{"compound": "monoclinic Ti5VC5", "space_group": "C2/m", "method": "PBEsol", "theoretical band gap [eV]": 0.00}
{"compound": "tetragonal CdZnGe2As4", "space_group": "I-4", "method": "DD-RSH-CAM with spin-orbit coupling", "theoretical band gap [eV]": 0.71}